In the lab, TaPt (phase not stated) shows a band gap of 0 eV (a metal, no gap). At the DFT-PBEsol level, TaPt (Pmma) shows a calculated band-gap energy of 0.00 eV.
At the DFT-PBEsol level, NaCu<sub>4</sub>O<sub>5</sub> (I4/m) shows a magnetic moment per atom of 0.00 Bohr magnetons per atom.
According to DFT-r2SCAN, Cu5Hg2BeGe2Te10 (I-42m) has a formation energy of -0.15 eV atom⁻¹.
According to DFT-r2SCAN, Ag2CuTaTe4 (P-42m, tetragonal) has a formation energy of -0.30 eV atom⁻¹.